Calculated properties

Task: estimate the MEAM (force field) result for L12 Fe3Ni(111) surface (4.1 Å thick).
Answer: surface energy 2.0 J/m²

Task: estimate the MACE-MPA-0 (machine-learned potential) result for the (010) surface of PdNiGeSi [Pmc21] (17.7 Å film).
Answer: surface energy 1.4 J/m²

Task: estimate the DFT-PBEsol result for Ru4Cu3Al3(100) surface [C2/m, No. 12] (7.3 Å thick) (remark: doubtful: the cells may differ in a second way, such as a distortion that only some of them made, so their differences needn't come from the stated change).
Answer: surface energy 1.6 J/m²

Q: What does DFT-PBE give for MoGeSi(001) surface [Cmcm, No. 63] (7.0 Å thick)?
A: The surface energy is 1.8 J/m².

Q: What does DFT-r2SCAN give for RuB2(100) surface [Pmmn, No. 59] (5.7 Å thick)?
A: The surface energy is 2.6 J/m².

Task: estimate the PET-MAD-S 1.6 (machine-learned potential) result for PtAgCu2(110) surface [Pmm2, No. 25] (8.8 Å thick).
Answer: surface energy 1.3 J/m²

Task: estimate the DFT-PBEsol result for PtPdSe4(010) surface [P2_1/c, No. 14] (11.6 Å thick).
Answer: surface energy 0.7 J/m²

Task: estimate the DFT (LDA) result for W2MoSi6(100) surface [C2/m, No. 12] (15.6 Å thick) (remark: doubtful: it includes the strain energy of another functional's geometry).
Answer: surface energy 2.8 J/m²

Task: estimate the PBE+D3(BJ) result for rh-In2O3(0001) surface (4.9 Å thick).
Answer: surface energy 1.4 J/m²

Task: estimate the DFT-PBE result for PdNiGe(100) surface [P4/nmm, No. 129] (5.4 Å thick) (remark: doubtful: it includes the strain energy of another functional's geometry).
Answer: surface energy 1.6 J/m²

Task: estimate the DFT-PBEsol result for Cd2MgSe3(100) surface [I-4m2, No. 119] (4.3 Å thick).
Answer: surface energy 0.3 J/m²

Task: estimate the DFT (LDA) result for the (010) surface of VNbS4 [Cmmm] (16.6 Å film) (remark: doubtful: it includes the strain energy of another functional's geometry).
Answer: surface energy 0.5 J/m²

Q: What does PBE+D3(BJ) give for SrCdSbF(100) surface [P4/nmm, No. 129] (4.4 Å thick) (remark: doubtful: it includes the strain energy of another functional's geometry)?
A: The surface energy is 0.7 J/m².

Q: What does PET-MAD-S 1.6 (machine-learned potential) give for the (010) surface of HfZrTiN3 [Imm2] (4.4 Å film)?
A: The surface energy is 1.5 J/m².

Task: estimate the DFT-PBE result for the (0001) surface of α-Ga2O3 [R-3c] (9.0 Å film) (remark: doubtful: it includes the strain energy of another functional's geometry).
Answer: surface energy 1.6 J/m²

Task: estimate the DFT-PBEsol result for ordered Ga0.4Al0.6As0.8Sb0.2(11-20) surface [R3m, No. 160] (6.1 Å thick).
Answer: surface energy 0.7 J/m²